Computed values

r²SCAN+rVV10 gives the (100) surface plane of CaZn2Al2 (I4/mmm, no. 139) a surface energy per unit area of 1.3 J/m2.